According to r2SCAN+rVV10, the etch step (*O)3Si(NH2) + HF(g) + H2O(g) → (*O)3SiF + H2O(g) + NH3(g) (HF replacing NH2, with H2O as the proton's relay) on α-cristobalite SiO2(101) slab terminated by 4.9 single Si–OH groups per nm² of surface (1.63 nm² cell) has a highest occupied level of the slab (before the step, relative to vacuum) of -7.45 eV, a lowest unoccupied level of the slab (before the step, relative to vacuum) of -1.41 eV, a highest occupied level of the slab (after the step, with any gaseous product gone, relative to vacuum) of -8.20 eV and a lowest unoccupied level of the slab (after the step, with any gaseous product gone, relative to vacuum) of -1.60 eV. At the r2SCAN+rVV10 level, the reaction Si2H6(g) + H* → Si2H5* + H2(g) (exchange with a surface group; the molecule's Si atom gives one of its own H atoms to the leaving group, and takes the surface's) at a surface Si atom on H-covered Si(111) (1.15 nm² cell) (remark: its k-points omit Γ, so the gap may be too wide) shows a highest occupied level of the slab (before the step, relative to vacuum) of -5.00 eV, a lowest unoccupied level of the slab (before the step, relative to vacuum) of -3.74 eV and a highest occupied level of the slab (after the step, with any gaseous product gone, relative to vacuum) of -5.00 eV. At the r2SCAN+rVV10 level, a full inhibitor layer of butanoic acid (bound by nPrCOOH + NH2* → C4H7O2* + NH3) on non-crystalline Si3N4 with 4.3 surface NH2 and 4.3 surface NH per square nanometer (1.16 nm² cell, 4.3 molecules per nm²) (remark: one patch of a glass that a learned potential made; the slab has a lower form) shows a highest occupied level of the slab (relative to vacuum) of -5.12 eV and a lowest unoccupied level of the slab (relative to vacuum) of -1.17 eV.